DFT results

- RbInC2O6 in #148: HSE06 hybrid DFT bulk modulus 50 GPa
- CsIrTe2 in #166, uniaxial strain ∥ [0001]: +2.25%: r2SCAN meta-GGA mean transverse strain -0.400 %
- Co2Ni2Ga3Hg in #69: rev-vdW-DF2 (remark: doubtful: it includes the strain energy of another functional's geometry) energy of formation -0.1 eV/atom
- Nb3Ti2Mo4 in #164: HSE06 hybrid DFT calculated band gap 0.0 eV
- NiPt5Fe2 in #139, (001)-plane biaxial strain: -2.4%: GGA-PBEsol volume 14 Å³/atom
- SrMgIn2 in Fm-3m: r2SCAN meta-GGA lowest optical phonon at the zone centre (negative if imaginary) 71.09 cm⁻¹
- CdMnCr4Se8 in #216, in the MgMnCr4Se8 lattice: r2SCAN meta-GGA net moment 1.2 μB/atom
- TaPt2Al in #123: r2SCAN+rVV10 volume 15 Å³/atom
- Mo4C3 in #139: MS1 (remark: doubtful: it includes the strain energy of another functional's geometry) energy of formation 0.1 eV/atom
- Ba4PbO5 in #79, (001)-plane biaxial strain: +1%: PET-OMat-S (machine-learned potential) energy relative to the unstrained cell 1.674 meV/atom, mean in-plane stress, positive in tension 1.210 GPa
- NaLiZnO2 in #156: PET-OMat-S (machine-learned potential) volume 11 Å³/atom
- Ga5P3Se3 in #25: r2SCAN meta-GGA hole mass (harmonic mean over directions) 0.625 m_e
- ScPdIn in #63: GGA-PBEsol resistivity times mean free path, ρλ (mean over directions) 13.22 10⁻¹⁶ Ω m², resistivity times mean free path, ρλ (in the basal plane) 17.98 10⁻¹⁶ Ω m², resistivity times mean free path, ρλ (along c) 8.644 10⁻¹⁶ Ω m², Poisson's ratio (Hill average) 0.371, longitudinal speed of sound in a polycrystal 4.311 km/s, transverse speed of sound in a polycrystal 1.953 km/s
- YAuAgMg in #216: revTPSS density of states within about 0.2 eV of the Fermi level 0.630 states/eV per atom, mean Fermi velocity 5.836 10⁵ m/s
- CV2 in P-3m1: MS-B86bl density of states within about 0.2 eV of the Fermi level 0.431 states/eV per atom
- NiInSn in #46, in the AgInSn lattice: GGA-PBEsol (remark: without LO-TO splitting) top optical phonon 104 cm-1
- L12 Pt3Cu: vdW-DF-cx (remark: doubtful) density of states within about 0.4 eV of the Fermi level 0.850 states/eV per atom
- Ta2NbSi2 in P4/mbm: optB88-vdW energy of formation -0.5 eV/atom
- Y4Te3SeS3 in #5: vdW-DF-cx energy of formation -1.8 eV/atom
- WV3S8 in #187, in the WMo3S8 lattice: HLE17 net moment 0.3 μB/atom
- Li2InGaTe4 in #121: MACE-MPA-0 (machine-learned potential) bulk modulus 27 GPa
- Ti3Zn2Al in #123: HSEsol (remark: without LO-TO splitting) top optical phonon 318 cm-1
- Mg2Rh3In in #65, uniaxial strain ∥ [100]: -2.25%: GGA-PBEsol density of states within about 0.2 eV of the Fermi level 0.409 states/eV per atom, energy relative to the unstrained cell 4.732 meV/atom, uniaxial stress, positive in tension -4.454 GPa
- K3H2F in #71, at a pressure of 1.5 GPa: GGA-PBEsol static permittivity 6